* gaseous Ru(C2H4), name: (ethylene)ruthenium: ωB97M-V//ωB97X-D3(BJ) (remark: not checked against measurements) ionization energy without geometry relaxation 6.94 eV, adiabatic IP 6.72 eV
* unsupported 8-cation-layer (011) slab cleaved from ferroelectric o-Hf0.5Zr0.5O2 (Pca21), 5 H2O adsorbed for every 37 Å² of each face, alternately stacked Hf and Zr planes, polar direction parallel to c: r2SCAN+rVV10 (remark: not checked against measurements) CN_eff (cation layer 7 from the polarization's positive face) 6.6, CN_eff (cation layer 8 from the polarization's positive face) 6.6
* InGaZnO4 (amorphous, low density, 4.75 g/cm³), O atom (bonded to 1 In, 1 Ga and 1 Zn; 3.18 Å from the defect) at an O vacancy holding two H (charge 0; as two H on metals; the missing O was bonded to 2 In and 1 Ga; nearest metals Ga at 1.9 Å, In at 2.3 Å, In at 2.3 Å, In at 3.5 Å and Zn at 4.0 Å): HSE06 on r2SCAN geometries (remark: such values missed their lab check; a learned potential made the glass; the sign means little, as η is near 1) C_Q(¹⁷O) -4.31 MHz
* Al(CH3)2F(a) → Al(CH3)F(a) + CH3(a) on the ruthenium (0001) surface: harmonic transition-state theory on r2SCAN+rVV10//rev-vdW-DF2 (remark: the same calculation in rev-vdW-DF2 missed its lab check on barriers; no saddle, as the path falls straight to the products; a reactant or product has no intact minimum) log10(k_rev/s⁻¹) at 300 °C, per site at unit coverages 10.5
* gaseous PbO, name: lead monoxide: binary-encounter-Bethe (BEB) theory on Hartree-Fock orbitals with an ωB97M-V threshold (remark: not checked against measurements; its ionization threshold is unsure; too low, as an outer core shell is left out) electron collisional ionisation rate coefficient in a Maxwellian plasma with kT_e = 2 eV 3e-16 m³/s, electron collisional ionisation rate coefficient in a Maxwellian plasma with kT_e = 3 eV 2.1e-15 m³/s, electron collisional ionisation rate coefficient in a Maxwellian plasma with kT_e = 5 eV 1.1e-14 m³/s, electron collisional ionisation rate coefficient in a Maxwellian plasma with kT_e = 10 eV 5e-14 m³/s
* Ti(CH3)2(a) + H(a) → Ti(CH3)(a) + CH4(a) step on the Si termination of TiSi(210) (axis lengths b < c < a): harmonic transition-state theory on RPBE//rev-vdW-DF2 (remark: the saddle is only one stage's, and another may be higher; a lower minimum lies just before the saddle; DFT didn't follow the whole path) log10(kf/s⁻¹) at 200 °C, per site at unit coverages 5.4, log10(kf/s⁻¹) at 300 °C, per site at unit coverages 6.8, log10(kf/s⁻¹) at 400 °C, per site at unit coverages 7.7
* AlRu [#221], step edge parallel to [1-10] between (110) terraces, unreconstructed single-layer step, vicinal (5 5 -1) surface, terrace width 14.9 Å, second most stable edge termination in PBEsol at mid-range chemical potentials, lowest-coordinated atom Ru (CN 7), deficit of 0.5 Al atoms per period relative to bulk and terraces: PBEsol reduction in step energy per period due to relaxation 300 meV, number of missing neighbors within 3.09 Å per step period, in excess of those of the terraces 4, unit cell length along the step edge 4.21 Å, step height h 2.11 Å
* TaIr3 [#221], γ-line for a rigid shift of 1/2[1-10] on the (111) plane, interplanar spacing 2.25 Å at the slip plane: LDA on r2SCAN geometries (remark: not checked against measurements) unstable stacking-fault energy, relaxed only along the normal 1888 mJ/m², GSFE at full slip (normal relaxation only) 889 mJ/m²
* Si0.5Ge0.5(100)-2×1 capped with one H per dimer atom, etch step (*Ge)2(*SiH)GeH + Cl2(g) → (*Ge)2GeHCl + *SiHCl (Cl2 breaking the Ge-Si dimer bond), lateral cell area of 1.22 nm²: HSE06-D3(BJ)//r2SCAN+rVV10 (remark: r2SCAN+rVV10 missed its lab check on barriers; a lower path may exist; one random arrangement of the alloy) barrier height measured from the adsorbed state 0.48 eV, saddle-point energy relative to the separated reactants 0.23 eV, Eb,rev 3.51 eV, highest overall barrier between any state and a later state on the energy profile 0.48 eV
* cyclo[C(CH2CH3)CH2CH2CH2CH2CH] adsorbed on Mo(111): RPBE//rev-vdW-DF2 (remark: the same calculation in rev-vdW-DF2 missed its lab check) adsorbate binding energy (negative = attractive) 0.31 eV, formation energy with CH4(g) and H2(g) as reference states 7.81 eV
* Pca2₁ HfO2 with 6.25% La on cation sites, compensated by vacancies on 1.56% of O sites, (001) film, -1% biaxial strain, Hf30La2O63 SQS cell, single domain, axis 1 = long axis, axis 3 ∥ P (fluorite reference): r2SCAN+rVV10 (remark: not checked against measurements) e33 piezoelectric coefficient -1.18 C/m², e31 piezoelectric coefficient -1.23 C/m², e32 piezoelectric coefficient -1.50 C/m², e15 piezoelectric coefficient -0.17 C/m², e24 piezoelectric coefficient 0.66 C/m²
* wurtzite-type Al0.75Sc0.25N with boron substituted on 8.33% of the cation sites, (0001)-oriented film at -3% epitaxial strain, biaxial, one Al32Sc12B4N48 special quasirandom structure, uniform switching through the hexagonal layered (h-BN-type) phase: LDA (remark: not checked against measurements) ferroelectric switching barrier 318.2 meV per formula unit, energy difference between the reversed and initial states at fixed dopant positions -19.1 meV per formula unit
* Pt(CH3)2(CO)2 + SiH4 → PtH(SiH3)(CH3)2(CO)2 (gas phase, oxidative addition): ωB97X-D3(BJ) activation entropy ΔS‡ at 298 K and 1 bar for the singlet pathway from isolated reactants -149.2 J/(mol K), ZPE contribution to ΔH‡ relative to the separated reactants on the singlet surface 4.9 kJ mol⁻¹
* Cl-terminated Si(100)-(2×1), one Cl per surface dimer atom, reaction PH2(tBu) → PH(tBu)* + H* (opening one of the surface's Si-Si bonds; PH2(tBu) = (tert-butyl)phosphine), lateral cell area: 1.18 nm²: r2SCAN+rVV10 P–Si separation at the saddle point for the bond that forms 2.28 Å, H–Si separation at the saddle point for the bond that forms 1.82 Å, P–H separation at the saddle point for the bond that breaks 1.57 Å, Si-Si separation in the transition state, bond broken in the reaction 3.14 Å, lower bound on the saddle-point imaginary frequency 671 cm^-1
* wurtzite ZnO [#186], Ni_Zn defect, charge +1, spin 3/2, about C3v symmetry, nucleus: Ni with 4 O at 1.86 to 1.87 Å, part of the defect and with the most spin: PBEsol on HSE06 geometries net unpaired spin inside the atomic Voronoi polyhedron 1.839 electrons
* Al5Y3O12 garnet, Ta_Al defect, substitutional site 16a, coordination number 6 with O ligands, mean bond length at the site 1.92 Å: r2SCAN shortest Ta–O separation, defect charge +1 2.00 Å, off-center displacement of Ta (charge state +1) 0.00 Å, shortest Ta–O separation, defect charge -1 2.02 Å, off-center displacement of Ta (charge state -1) 0.26 Å